DFT results

- Cu replacing Al at the Σ7 (321) symmetric tilt boundary about [$\bar{1}$11] in CsCl-type RuAl, replacing the least crowded aluminum atom, one solute atom for every 1.00 nm²: r²SCAN (remark: not checked against measurements) segregation energy from substitutional solution in the RuAl bulk (negative when the solute is bound) -0.26 eV
- Cu replacing Al at the coincidence interface of RuAl(110) with O-terminated α-quartz SiO$_2$(0001), 1 solute per 1.26 nm², 10:6 surface unit cell match, twist angle 0°, SiO$_2$ strain 1.1% and -1%: r²SCAN (remark: not checked against measurements; an idealized interface, with no sites tried inside the SiO2; the partner has distorted; may not be fully relaxed; the host has moments that may be an artifact; the interface was relaxed in a higher electronic state) min E$_{seg}$ vs. substitutional solute in bulk RuAl (E$_{seg}$ < 0: segregation favored) -0.76 eV